excess Na atom in non-crystalline Al2SiO5, in charge state +1, EF = (E_VBM + E_CBM)/2, averaged over the most favourable site per cell by HSE06 on r2SCAN geometries (remark: not checked against measurements; a learned potential made the glass) => solution energy (atomic Na reference) -3.52 eV
organosilicate glass (SiCOH) with CH3/Si = 1 (Si22C22O33H66 model), one HCl molecule, site of lowest insertion energy in one supercell, nearest atom of the unperturbed glass 1.41 Å from its center, tightest contact H–O 1.78 Å by r2SCAN+rVV10 (remark: not checked against measurements; the glass is a bond-switching model) => incorporation energy relative to the isolated gas species (negative if bound) -0.45 eV, ΔZPE of dissolution 0.06 eV